DFT results

- As$_{2}$Se$_{3}$ (No. 12), interstitial Ta (Ta$_{\mathrm{i}}$): DD-RSH-CAM d$_{NN}$(Ta–Se) at q = -1 2.37 angstrom
- gas-phase ligand-exchange reaction SiHCl$_{3}$ + AlH$_{3}$ → SiH$_{2}$Cl$_{2}$ + AlH$_{2}$Cl: ωB97X-D3(BJ) length of the newly formed Si–H bond in the first product 1.47 angstrom, Mayer bond index for the Si-H bond formed in the first product 0.94, Hirshfeld partial charge on the Si atom of the first product 0.35 e, Al-Cl bond length in the second product (bond formed by the reaction) 2.10 angstrom, Al–Cl Mayer bond order in the second product (new bond) 1.18, partial atomic charge of aluminum in the second product (Hirshfeld method) 0.52 e
- the gas-phase dissociative ionization e⁻ + Hf(EtCp)(NMe2)3 → Hf(EtCp)(NMe2)2 + NMe2⁺ + 2 e⁻: r2SCAN-D4//ωB97X-D3(BJ) (remark: not checked against measurements; a ground state's spin is unsure; the ion is taken intact, though it has a lower isomer) thermodynamic threshold energy at 0 K 12.23 eV
- MoCl$_{4}$ surface species on a Mo$_{3}$Si(110) slab with silicon termination: detailed balance with unit sticking on rev-vdW-DF2 (remark: this method missed its lab check on binding energies) log10(k$_{d}$/s⁻¹) for desorption at 200 °C -15.5, log10(k$_{d}$/s⁻¹) for desorption at 300 °C -9.6, log10(k$_{d}$/s⁻¹) for desorption at 400 °C -5.4
- reaction Mo(PhMe)* + O* → Mo* + cyclo[C(CH3)(O)CHCHCHCHCH]* on Mo(110): RPBE//rev-vdW-DF2 (remark: this method puts whole depositions too far uphill) reaction energy at infinite separation of the adsorbed species 1.59 eV
- WSi$_{2}$ (No. 139), Ag substituting for Si (Ag$_{\mathrm{Si}}$): r2SCAN (remark: not checked against measurements; may not be converged with the cell's size) solution energy of Ag relative to bulk Ag and bulk Si 2.84 eV
- SiF$_{3}$I* decomposition to SiF$_{2}$I* + F* on the Si termination of C49-TiSi$_{2}$(021) in the a < c < b cell setting: r2SCAN+rVV10//rev-vdW-DF2 (remark: not checked against measurements; a pose with a barely broken bond is lower) reaction energy at infinite separation of the adsorbed species -0.63 eV
- anatase TiO2, (001) film at -2% biaxial strain, space group I41/amd: r2SCAN+rVV10 (remark: not checked against measurements) mean Ti–X distance (X = bonded atom) 1.931 angstrom, minimum first-shell bond length R$_{min}$ of Ti 1.904 angstrom, effective co-ordination number of titanium 5.9, maximum Ti displacement from the ideal position 0.00 angstrom, maximum O displacement from the ideal position 0.04 angstrom
- amorphous 1:2:1 indium-gallium-zinc oxide, O atom (neighbours Ga at 1.85 Å (which has 4 O), Ga at 1.85 Å (4 O), Ga at 2.04 Å (6 O); 2.68 Å from the defect) at an O vacancy (charge +2; the missing O was bonded to 2 In and 1 Ga; nearest metals In at 2.4 Å, Ga at 2.6 Å, Ga at 2.8 Å, In at 3.0 Å and Ga at 3.2 Å), convolved with a 1 eV broadening function, energies calibrated on the observed peak of ZnO: LAK with a full core hole on r2SCAN geometries (remark: such values missed their lab check; a learned potential made the glass) E$_{onset}$ (O K-edge, σ = 0.25 Mb) 532.43 eV, absorption-weighted mean photon energy ⟨E⟩ at the O K edge from 528 to 548 eV 538.72 eV, O K-edge XANES peak energy (peak 1 of 3) 535.4 eV, position of the 2nd of 3 oxygen K-edge absorption peaks 538.0 eV, energy of the 3rd of 3 absorption maxima at the oxygen K edge 543.1 eV
- reactant complex of the gas-phase protolysis Ir(MeCp)(cod) + HCOOH → Ir(HCOO)(cod) + MeCpH, singlet; MeCpH: 1-methylcyclopentadiene, cod: 1,5-cyclooctadiene: ωB97M-V//ωB97X-D3(BJ) (remark: not checked against measurements) ΔH(298 K) relative to separated reactants -37.8 kJ/mol
- vacuum-separated HfO$_{2}$ (010) slab containing 8 cation planes and constructed from the non-centrosymmetric orthorhombic structure (space group Pca2_1), polar axis along c, 2 H$_{2}$O adsorbed on each surface per 26 Å² cell: r2SCAN+rVV10 (remark: not checked against measurements) bulk-referenced out-of-plane strain between cation planes 1 and 2 (labeled from the surface, two-face average) -1.2 %, bulk-referenced out-of-plane strain between cation planes 2 and 3 (labeled from the surface, two-face average) 0.0 %, bulk-referenced out-of-plane strain between cation planes 3 and 4 (labeled from the surface, two-face average) -0.1 %, bulk-referenced out-of-plane strain between cation planes 4 and 5 (labeled from the surface, two-face average) 0.0 %
- tetragonal (P42/nmc) Hf0.25Zr0.75O2, stress-free, one quasi-random Zr24Hf8O64 cell: r2SCAN+rVV10 (remark: not checked against measurements) average ion-clamped dielectric constant ε$_{∞}$ 5.02
- amorphous SiO$_{2}$ with a surface OH concentration of 4.1 per nm², reaction O-H* + (O)2Hf(C5H5)(NMe2)* → (O)3Hf(C5H5)* + HNMe2 (later ligand exchange; following O-H* + HfCp(NMe2)3 → O-Hf(C5H5)(NMe2)2* + HNMe2 and then O-H* + O-Hf(C5H5)(NMe2)2* → (O)2Hf(C5H5)(NMe2)* + HNMe2; the grafted Hf is bonded to two O of the surface), lateral cell area of 1.45 nm²: r2SCAN+rVV10 (remark: this method missed its lab check on barriers; a lower path may exist; may be largely strain; one patch of a glass that a learned potential made) activation barrier 2.36 eV, reverse activation barrier measured from the adsorbed final state 3.44 eV
- (11$\bar{2}$0)-plane 180° domain wall of wz-Al$_{0.750}$In$_{0.250}$N, a-plane (armchair) inversion domain boundary, one random occupation of 240 lattice sites: HSE06 on r2SCAN+rVV10 geometries (remark: not checked against measurements) domain wall energy per unit area 292 mJ/m², mean ΔE$_{DW}$,mig (flat wall, single step) 289 mJ/m²
- gas-phase reaction Nb(OiPr)5 + H2O → Nb(OH)(OiPr)4 + iPrOH: ωB97M(2)//PBE0-D3(BJ) (remark: not checked against measurements; the saddle lies below the separated products; the reactants first form a complex; the barrier from the reactants' complex may be much higher) H$_{TS}$ − ΣH(separated reactants) at 298 K, one step -19.0 kJ/mol
- the gas-phase dissociative electron attachment e⁻ + PO(OH)2 → PO(OH) + OH⁻: B2GP-PLYP-D3(BJ)//ωB97X-D3(BJ) (remark: not checked against measurements) thermodynamic threshold energy at 0 K 0.61 eV
- β-Ga$_{2}$O$_{3}$ (No. 12), Cd substituting for Ga (Cd$_{\mathrm{Ga}}$), 4i site, CN = 6 (O), mean d = 2.00 Å: r2SCAN (remark: this charge state isn't settled) d$_{NN}$(Cd–O) at q = +1 2.09 angstrom, off-center displacement of Cd (charge state +1) 0.03 angstrom, d$_{NN}$(Cd–O) at q = -1 2.15 angstrom, off-center displacement of Cd (charge state -1) 0.11 angstrom
- amorphous InGaZnO4, O atom (neighbours Zn at 1.93 Å (which has 4 O), Zn at 2.04 Å (5 O), In at 2.12 Å (5 O)), defect-free, quenched sample 3, 1 eV broadening, energy scale calibrated to ZnO's measured peak: r2SCAN with half a core hole (remark: not checked against measurements; a learned potential made the glass) O K-edge XAS peak cross-section (1st of 3 peaks) 0.96 Mb, maximum cross-section σ$_{max}$ of O K-edge absorption peak 2 of 3 0.87 Mb, oxygen K-edge X-ray absorption cross section at peak 3 of 3 0.86 Mb
- aqueous etch step in which H2O, aided by the H$_{2}$PO$_{4}$⁻ ion, breaks the Si-O bond of the SiO$_{2}$ model cluster Si(OSiH$_{3}$)(OH)$_{2}$-OSiH$_{3}$, plus 3 explicit H2O, etchant conc. 1 M, proceeding associatively: r2SCAN-D4/SMD//B3LYP-D4 (remark: this method missed its lab check) maximum Gibbs energy rise from the reactants or any minimum to a later transition state at 25 °C 56.3 kJ/mol, log10 k (Eyring, per bond, k in s⁻¹, 25 °C, 1 M etchant) 2.9
- NiAl(110) with 1.1 Br per nm² on its terrace, etch step *Al + *Br → AlBr(g) (the Al is an adatom, and takes Br from the terrace), 0.92 nm² cell: r2SCAN+rVV10 (remark: not checked against measurements; a higher saddle may lie on the way) activation barrier 0.14 eV, reverse reaction barrier with the products still adsorbed 1.14 eV, maximum energy climb along the path through desorption, from any state to a later one 2.88 eV
- P2/Ru(0001): rev-vdW-DF2 (remark: a pose with a barely broken bond is lower; some starts fell apart, so it may be short-lived) total net Bader charge summed over the adsorbate atoms -0.19 e, ΔΦ$_{ads}$ at an area of 1.02 nm² per adsorbate -0.04 eV, top harmonic vibrational frequency of the adsorbed species 377 cm^-1
- hydroxylated m-ZrO$_{2}$($\bar{1}$11) at a bridging OH coverage of 4.5 nm⁻², Zr atom (in C6H18N3O3Zr; bonded to 3 N, and to 2 O of the surface) of the adsorbed product of the step O-Zr(NMe2)3* + O3 → O-Zr(NMe2)2(NMeCH2-OOOH)* (earlier: Zr(NMe2)4 binds at O-H and loses NMe2 as HNMe2), adsorbed at a surface density of 0.75 × 10¹⁴ per cm²: HSE06 ΔSCF on r2SCAN+rVV10 geometries (remark: not checked against measurements; the product may have lower forms; less sure for a transition metal in a compound) core-level Zr 3d5/2 binding-energy shift (relative to Zr bonded to 4 N in gaseous Zr(NMe2)4) 0.19 eV
- ScSi (No. 63), (0 1 0) facet, outer planes as cut: Si/Si/Sc/Sc at depths of 0.0/1.6/2.2/4.4 Å, axes: 4.0 × 9.9 × 3.7 Å: r2SCAN+rVV10//rev-vdW-DF2 (remark: not checked against measurements) γ$_{surf}$ (at mid-range chemical potentials) 2.8 J m⁻²
- pristine TiN(100), surface N atom (bonded to 5 Ti, and to Ru of the adsorbate; 0.1 Å below the adsorbate-free surface's top heavy atom) beside intact adsorbed RuO4, adsorbed at a surface density of 0.86 × 10¹⁴ per cm²: PBEsol ΔSCF on r2SCAN+rVV10 geometries (remark: its lab check passed, but had no case like this; partly dissociated, with a bond stretched by over 18%) E$_{B}$(N 1s) (E$_{F}$ = 0, calibrated to one experimental line) 397.69 eV, N 1s binding energy shift relative to the substrate peak 0.26 eV